Calculated properties

| compound | symmetry | system | theory | remark | result | experiment |
|---|---|---|---|---|---|---|
| Pt3NiGe2Si2 | Pm, #6 | +3% shear strain between [010] and [100] | WC | - | density of states within about 0.2 eV of the Fermi level 0.284 states/eV per atom | - |
| Nb2VN3 | Immm, #71 | - | rSCAN | - | density of states within about 0.2 eV of the Fermi level 0.426 states/eV per atom; spin polarisation near the Fermi level 28.06 %; largest spin moment on one atom 1.787 μB | - |
| ordered W3Ga0.5Al0.5 | Pm-3, #200 | +2.4% uniaxial strain along [110] | PBE | - | density of states within about 0.2 eV of the Fermi level 0.395 states/eV per atom | - |
| ordered InP0.5Sb0.5 | P3m1, #156 | +1% biaxial strain in the (11-20) plane, other dimensions held | PBEsol | doubtful: the k-mesh, or the interpolation on it, may be too coarse | density of states within about 0.2 eV of the Fermi level 0.064 states/eV per atom | - |
| δ-titanium mononitride | - | - | LDA | - | density of states within about 0.2 eV of the Fermi level 0.394 states/eV per atom; mean Fermi velocity 7.419 10⁵ m/s; shear modulus (Hill average) 212.0 GPa; Young's modulus (Hill average) 520.7 GPa; elastic constant C11 688.0 GPa; elastic constant C12 135.1 GPa | shear modulus 210 GPa (polycrystal, 298 K), Young's modulus 440 GPa, C11 625 GPa (cubic), C12 165 GPa (cubic) |
| AuCu2 | Fm-3m, #225 | - | PBE | - | density of states within about 0.2 eV of the Fermi level 0.282 states/eV per atom; mean Fermi velocity 9.144 10⁵ m/s | - |
| Sn2AlBiO6 | Fm-3m | at 6 GPa | PBE | - | density of states within about 0.2 eV of the Fermi level 0.017 states/eV per atom | - |
| Co2NF | P-4m2 | - | PBEsol | doubtful | density of states within about 0.2 eV of the Fermi level 0.418 states/eV per atom | - |